Calculated properties

crystal	case	theory	remark	lower bound on the uptake rate on Pt(111) relative to that on SiO2 at 250 °C, as log10	lower bound on the uptake rate on Pt(111) relative to that on SiO2 at 350 °C, as log10	upper bound for the uptake rate on Pt(111) relative to that on SiO2, as log10, at 250 °C	upper bound for the uptake rate on Pt(111) relative to that on SiO2, as log10, at 350 °C
clean platinum (111) versus OH-terminated amorphous SiO2 (4.1 OH/nm²)	initial uptake of tricarbonyl(trimethylenemethane)ruthenium after the inhibitor acetylacetone (enol) (100 Pa; a full layer wherever it stays), precursor partial pressure 10 Pa	transition-state theory on optB88-vdW//r2SCAN+rVV10 (no better than guessing on published processes)	r2SCAN+rVV10 missed its lab check on sticking probabilities; first steps on ideal surfaces, not a film's selectivity; one patch of a glass that a learned potential made; the limits are for a further step that takes 1 s or no time; the reference surface relaxed to a lower form; the slab has a lower form; this approach missed its lab check on selectivity; uptake on Pt(111) may be too high	-11.0	-9.3	-8.7	-5.3